According to r²SCAN ΔSCF on r²SCAN+rVV10 geometries, a Cl atom (in Cl3Hf; bonded to Hf; one of 3 alike) of reacted HfCl4 (split into Cl3HHfO (with OH from the slab, on O) and Cl (on Ge)) on OH/H-terminated Ge(100)-(2×1) (one of each per dimer, all OH on the same side of the dimer row) (coverage 0.78 per nm²) (remark: its lab check passed, but had no case like this; other products may be lower) has a core-level Cl 2p3/2 binding energy (from the vacuum level of the adsorbate-free surface, calibrated to one measured line) of 203.66 eV.
At the optB88-vdW on rev-vdW-DF2 geometries level, an ordered monolayer of the phosphonic acid C6H6F9O3P (R-PO(OH)2 → RPO3H* + ½ H2, R = 1H,1H,2H,2H-perfluorohexyl) on (111) face of bare rhodium (3.22 molecules per nm², 2 per cell) (remark: not checked against measurements; noisy by about 0.05 eV) shows a work function of the uncoated surface of 5.47 eV.